N dangling bond (backed by three Ga) near the interface of Al2SiO5 on GaN(0001), 1.0 Å into the GaN from interface 2, the N face, (000-1), of GaN against Al2SiO5, total charge +1, reaction: N-H + H on an anion → bare N + H2; r²SCAN (remark: one path at one site in one model; not checked against measurements); EIS relative to isolated DB⁰ + H2(g) + h⁺ at the GaN VBM: -4.05 eV
amorphous Al2O3 with no adsorbates or capping groups, etch step Cl2(g) → Cl (on 1 Al) + Cl (on 1 O), with the surface's Al-O formed (Cl2 breaking its Cl-Cl bond), 1.11 nm² surface cell; r²SCAN+rVV10 (remark: one patch of a glass that a learned potential made; charges from the smooth valence density); combined Bader charge at the saddle point of the atoms originally in the gas phase: -0.54 e; Σq_Bader (gas-derived atoms, products adsorbed): -0.56 e
amorphous HfO2 with 6.7 OH groups/nm², surface Hf atom (bonded to 6 O, and to I of the adsorbate; 3.1 Å below the adsorbate-free surface's top heavy atom) beside intact adsorbed TiI4, adsorption density 0.84 nm⁻²; r²SCAN ΔSCF on r²SCAN+rVV10 geometries (remark: its lab check passed, but had no case like this; one small patch, and a learned potential made the glass; less sure for a transition metal in a compound); ΔBE(Hf 4f7/2) vs. the substrate peak: 0.35 eV; initial-state Hf 4f7/2 chemical shift referenced to the substrate signal: 0.42 eV; screening component of the substrate-referenced hafnium 4f7/2 binding-energy shift: -0.07 eV
amorphous GeSe, reaction Ge-Se + HF → Ge-F + H-Se of one molecule with one Ge-Se bond, at one 2.37 Å bond picked as typical, with the attacked Ge bonded to 2 Se and 2 Ge, and the leaving Se to 2 Ge at an angle of 107° to the bond, before the molecule comes; r²SCAN+rVV10 (remark: a learned potential made the glass); Bader atomic charge Q of the attacked germanium centre: 0.53 e; Bader charge on the leaving Se atom: -0.63 e